Task: estimate the HSE06 hybrid DFT result for tetragonal Rh5Ni (space group P4/mmm).
Answer: calculated band gap 0.00 eV

Task: estimate the HISS+SOC result for the (110) face of orthorhombic Ti3MoSi4 (space group Cmc2_1) (11.7 Å film).
Answer: calculated band gap 0.00 eV

Task: estimate the r2SCAN meta-GGA result for orthorhombic ordered CdS0.75Se0.25 (space group Pmmm).
Answer: calculated band gap 0.35 eV

Q: What does HSE06 hybrid DFT give for Mn3Fe2Co2 (space group R-3m)?
A: The calculated band gap is 0.00 eV.

Task: estimate the AM05 result for rhombohedral KNaLiAu3P2 (space group R3m).
Answer: calculated band gap 0.16 eV

Q: What does GGA-PBEsol give for Ti2Sb2TeSe (space group Imm2)?
A: The calculated band gap is 0.00 eV.

Q: What does PBEsol+D3 give for monoclinic Zn4SbP3I4 (space group Cm)?
A: The calculated band gap is 0.00 eV.

Q: What does r2SCAN meta-GGA give for the (10-10) face of rhombohedral Sc4PdCu2Ga (space group R-3m) (4.0 Å film)?
A: The calculated band gap is 0.00 eV.

Q: What does SCAN+rVV10 give for the (100) face of orthorhombic Mg2Cd3Se2Te3 (space group Imm2) (8.9 Å film) (remark: doubtful: the cells may differ in a second way, such as a distortion that only some of them made, so their differences needn't come from the stated change)?
A: The calculated band gap is 1.84 eV.

Task: estimate the GGA-PBEsol result for the (100) face of tetragonal Zr4CoNi (space group I422) (12.7 Å film).
Answer: calculated band gap 0.00 eV

Task: estimate the HISS result for orthorhombic ZrCuGa (space group Pnma).
Answer: calculated band gap 0.00 eV

Q: What does r2SCAN meta-GGA give for Cd2GeTe4 (space group I-42m)?
A: The calculated band gap is 1.38 eV.

Q: What does PBE0 give for Ag2TiTe3 (space group Cmc21)?
A: The calculated band gap is 1.58 eV.

Q: What does GGA-PBEsol give for the (010) surface of Na2PtTe2 (space group Cmc21) (11.4 Å film)?
A: The calculated band gap is 0.47 eV.

Q: What does GGA-PBEsol give for the (10-10) face of hexagonal WNi2 (space group P6/mmm) (7.0 Å film)?
A: The calculated band gap is 0.00 eV.

Q: What does HSE06 hybrid DFT give for a (010) film of TaRu (about 10 Å thick)?
A: The calculated band gap is 0.00 eV.

Task: estimate the HSEsol result for monoclinic TiNiPt2Al2 (space group Pm).
Answer: calculated band gap 0.00 eV

Task: estimate the r2SCAN+SOC result for the (001) face of monoclinic CsC2N5 (space group C2/c) (12.0 Å film).
Answer: calculated band gap 4.78 eV

Q: What does WC give for the (100) face of tetragonal Nb2WSi2 (space group P4/mbm) (13.1 Å film)?
A: The calculated band gap is 0.00 eV.

Q: What does HSE06 hybrid DFT give for the (010) surface of Nb3WMo6 (space group P21/m) (6.7 Å film)?
A: The calculated band gap is 0.00 eV.

Task: estimate the GAM result for the (010) face of monoclinic Y6AsSe5 (space group C2/m) (12.1 Å film).
Answer: calculated band gap 0.00 eV

Task: estimate the HSE06 hybrid DFT result for tetragonal VPd2Au2 (space group I4/mmm).
Answer: calculated band gap 0.00 eV

Task: estimate the GGA-PBEsol result for the (110) surface of NpCl4 (space group I41/amd) (8.7 Å film) (remark: doubtful).
Answer: calculated band gap 0.00 eV

Task: estimate the HSE06 hybrid DFT result for the (100) face of tetragonal HfTa2Ge2 (space group P4/mbm) (13.9 Å film).
Answer: calculated band gap 0.00 eV